cesium rhodium sulfide CsRhS2 in R3m, no. 160; hybrid DFT (HSE06); Debye temperature from elastic wave velocities: 308.7 K
Pb3SnSe4 in Cmmm; DFT (r2SCAN); Debye temperature from elastic wave velocities: 214.9 K